{"formula": "F-terminated amorphous HfO2 (6.7 F nm⁻²)", "case": "reaction F* + MoO2Cl2 → MoO2FCl2* (bound by one of its O in the place of that F), 1.19 nm² cell", "xc": "r2SCAN+rVV10", "remark": "one patch of a glass that a learned potential made; the slab has a lower form", "r(Mo–F) for the bond formed, product structure [Å]": 1.85, "r(O–Hf) for the bond formed, product structure [Å]": 2.03}